When Ti3CrAl2 in Cmmm is calculated with r²SCAN, the average Bader charge of Ti is 0.92 e, the average Bader charge of Cr is -1.05 e and the average Bader charge of Al is -0.86 e. We ran r²SCAN on VFe3Si4 in R3 and found that its average Bader charge of V is 0.90 e, its average Bader charge of Fe is -0.22 e and its average Bader charge of Si is -0.06 e. We ran r²SCAN on CaNi5Zn7 in Imm2 and found that its average Bader charge of Ca is 1.36 e, its average Bader charge of Ni is -0.38 e and its average Bader charge of Zn is 0.07 e. When MgPd8Cu2 in C2/m is calculated with r²SCAN, the average Bader charge of Mg is 1.62 e, the average Bader charge of Pd is -0.27 e and the average Bader charge of Cu is 0.27 e. When Y5PtAu2 in Pbam is calculated with r²SCAN, the average Bader charge of Y is 1.55 e, the average Bader charge of Pt is -2.93 e and the average Bader charge of Au is -2.42 e. We ran r²SCAN on LuMg2Cr3S8 in R-3m and found that its average Bader charge of Lu is 1.98 e, its average Bader charge of Mg is 1.68 e, its average Bader charge of Cr is 1.45 e and its average Bader charge of S is -1.21 e. When SrAu2Ga2Sn in P-3m1 is calculated with r²SCAN, the average Bader charge of Sr is 1.42 e, the average Bader charge of Au is -1.07 e, the average Bader charge of Ga is 0.18 e and the average Bader charge of Sn is 0.37 e. When YHfIrO6 in P-31c is calculated with r²SCAN, the average Bader charge of Y is 2.33 e, the average Bader charge of Hf is 2.70 e, the average Bader charge of Ir is 2.04 e and the average Bader charge of O is -1.18 e.